{"formula": "Ir3 Mo1", "sg": "P6₃/mmc", "case": "point defect Nb_Mo, 25% Nb doping", "xc": "DFT (LDA)", "density of states within about 0.4 eV of the Fermi energy [states/eV per atom]": 0.574}